Compound & Symmetry & Case & Method & Remark & Result \\
\hline
LaCr4Al8 & C2/m & Si substituting for Al (14-fold site), 1 in 16 & PBEsol & doubtful & total spin moment per cell 3.515 μ_B; largest atomic spin magnetic moment 0.907 μ_B \\
tetragonal Cs$_2$MgH$_4$ & I4/mmm, tetragonal & neutral missing H atom (6-fold site), supercell of 63 atoms & PBEsol & - & total spin moment per cell 1 μ_B; largest atomic spin magnetic moment 0.022 μ_B \\
trigonal RbCdCrCl$_6$ & P312, trigonal & Ti substituting for Cr, 1 out of 6 & GAM & - & total spin moment per cell 16 μ_B; largest atomic spin magnetic moment 3.120 μ_B \\
orthorhombic ZnSiN2 & Pna21 & Pt substituting for Zn, 1 in 8 & optB86b-vdW & - & total spin moment per cell 1.999 μ_B; largest atomic spin magnetic moment 1.023 μ_B \\
CoC$_4$N$_2$H$_4$Cl$_2$ & - & neutral antisite N on the C sublattice in a sheet, supercell of 26 atoms & r2SCAN+rVV10 & - & total spin moment per cell 7 μ_B; largest atomic spin magnetic moment 2.624 μ_B \\
wolframite-type MgWO$_4$ & P2/c, monoclinic & Cu substituting for Mg, with 25% copper & r2SCAN+D3(BJ) & - & total spin moment per cell 1 μ_B; largest atomic spin magnetic moment 0.724 μ_B \\
half-Heusler NbCoGe & - & neutral missing Ge atom, supercell of 48 atoms & r2SCAN+rVV10 & - & total spin moment per cell 2 μ_B; largest atomic spin magnetic moment 0.128 μ_B \\
Cs5Nb2S4Cl9 & Immm & Mo substituting for Nb, 1 in 4 & PBEsol & - & total spin moment per cell 1 μ_B; largest atomic spin magnetic moment 0.575 μ_B \\
rhombohedral CdAl$_4$P$_4$Se & R3m, rhombohedral & neutral missing P atom (site 2 of 4), supercell of 40 atoms & PBEsol & doubtful: the moment doesn't fit the electron count, so bands are partly filled on this k-mesh & total spin moment per cell 0.556 μ_B; largest atomic spin magnetic moment 0.045 μ_B \\
ScPS$_4$ & - & Ti substituting for Sc in a sheet, 1 out of 6 & PBEsol & - & total spin moment per cell 1 μ_B; largest atomic spin magnetic moment 0.645 μ_B \\
rhombohedral Cr$_4$SnSe$_8$ & R$\bar{3}$m, rhombohedral & neutral missing Se atom (site 2 of 2), supercell of 26 atoms & AM05 & - & total spin moment per cell 22.16 μ_B; largest atomic spin magnetic moment 3.090 μ_B \\
tetragonal MgZn$_2$Se$_3$ & I$\bar{4}$m2, tetragonal & Cu substituting for Mg, with 11.1% copper & r2SCAN & - & total spin moment per cell 1 μ_B; largest atomic spin magnetic moment 0.329 μ_B \\
monoclinic InNbO$_4$ & P2/c, monoclinic & Na substituting for In, 1 out of 4 & LDA & - & total spin moment per cell 2 μ_B; largest atomic spin magnetic moment 0.317 μ_B \\
orthorhombic Rb$_4$AuBr$_3$ & Cmmm, orthorhombic & neutral missing Rb atom (next to 1 Au and 5 Br), supercell of 32 atoms & PBEsol & - & total spin moment per cell 1 μ_B; largest atomic spin magnetic moment 0.259 μ_B \\
rhombohedral Ni$_4$ZnO$_8$ & R$\bar{3}$m, rhombohedral & neutral missing O atom (3-fold site), supercell of 26 atoms & HSE12 & not the ground state & total spin moment per cell 6 μ_B; largest atomic spin magnetic moment 1.749 μ_B \\
NiTa2O6 & P42/mnm & Cd substituting for Ta, 1 in 8 & r2SCAN & - & total spin moment per cell 5 μ_B; largest atomic spin magnetic moment 1.512 μ_B \\
spinel GeCu$_2$O$_4$ & - & Se substituting for O, 1 out of 16 & PBEsol & doubtful: it relaxed to a cell whose proportions differ from the given one's by over 8% & total spin moment per cell 0.162 μ_B; largest atomic spin magnetic moment 0.538 μ_B \\
cubic ZnO$_2$ & Pa$\bar{3}$, cubic & Ir substituting for Zn, 1 out of 8 & PBEsol & - & total spin moment per cell 1 μ_B; largest atomic spin magnetic moment 0.078 μ_B \\
tetragonal LiAgAl$_2$S$_4$ & I$\bar{4}$, tetragonal & P substituting for S, 1 out of 16 & r2SCAN & - & total spin moment per cell 1 μ_B; largest atomic spin magnetic moment 0.362 μ_B \\
orthorhombic ScNbO$_4$ & Pnc2, orthorhombic & Ge substituting for Nb, 1 out of 8 & LDA & - & total spin moment per cell 1 μ_B; largest atomic spin magnetic moment 0.226 μ_B \\
tetragonal RhCo$_2$Ni$_3$Al$_6$ & P4mm, tetragonal & Pd substituting for Rh, 1 out of 4 & PBEsol & doubtful & total spin moment per cell 0.000 μ_B \\
trigonal KLiRhF$_6$ & P312, trigonal & neutral interstitial H, supercell of 27 atoms & LDA & doubtful: the moment doesn't fit the electron count, so bands are partly filled on this k-mesh & total spin moment per cell 0.885 μ_B; largest atomic spin magnetic moment 0.589 μ_B \\
wolframite-type InVO4 & P2/c & Sc substituting for V, 1 in 4 & LDA & - & total spin moment per cell 0.000 μ_B; largest atomic spin magnetic moment 0.000 μ_B \\
trigonal Ga$_2$Al$_2$P$_3$Sb & P3m1, trigonal & Ge substituting for Al (next to 3 P and 1 Sb), with 12.5% germanium & SOGGA & doubtful & total spin moment per cell 0.206 μ_B; largest atomic spin magnetic moment 0.029 μ_B \\
cubic Cs$_2$KTiF$_6$ & Fm$\bar{3}$m, cubic & neutral missing Cs atom, supercell of 30 atoms & HISS & - & total spin moment per cell 2 μ_B; largest atomic spin magnetic moment 0.776 μ_B \\
rhombohedral CrMoF$_6$ & R$\bar{3}$, rhombohedral & neutral missing Mo atom, supercell of 32 atoms & GAM & - & total spin moment per cell 18 μ_B; largest atomic spin magnetic moment 3.062 μ_B \\
trigonal Ca$_2$MnO$_3$ & P$\bar{3}$m1, trigonal & Bi substituting for Mn, 1 out of 4 & TPSS & doubtful: the run may have ended in a false, metastable or unconverged electronic or spin state & total spin moment per cell 4 μ_B; largest atomic spin magnetic moment 1.045 μ_B \\
triclinic ordered BaSe$_{1.5}$S$_{0.5}$ & P1, triclinic & N substituting for S, with 16.7% nitrogen & optPBE-vdW & - & total spin moment per cell 1 μ_B; largest atomic spin magnetic moment 0.441 μ_B \\
hexagonal CaCdPH & P6$_3$mc, hexagonal & neutral missing H atom, supercell of 32 atoms & r2SCAN+D3(BJ)-ATM & - & total spin moment per cell 1 μ_B; largest atomic spin magnetic moment 0.113 μ_B \\
monoclinic SrBi$_2$O$_4$ & C2/m, monoclinic & Rh substituting for Bi (site 2 of 2), 1 out of 8 & rVV10 & - & total spin moment per cell 2 μ_B; largest atomic spin magnetic moment 1.027 μ_B \\
zinc blende MgSe & - & Rh substituting for Mg, with 12.5% rhodium & MGGAC & - & total spin moment per cell 3.001 μ_B; largest atomic spin magnetic moment 2.111 μ_B \\
rhombohedral Rb$_2$ScInCl$_6$ & R$\bar{3}$, rhombohedral & neutral missing Rb atom, supercell of 30 atoms & r2SCAN+D3(BJ)-ATM & - & total spin moment per cell 1 μ_B; largest atomic spin magnetic moment 0.386 μ_B \\